{"formula": "trigonal Mg2Zn4S5Te", "sg": "#143", "xc": "DFT-PBEsol", "average electronic part of the relative permittivity": 5.824, "static refractive index n(0) averaged over directions": 2.413, "birefringence Δn (n_e − n_o)": -0.008}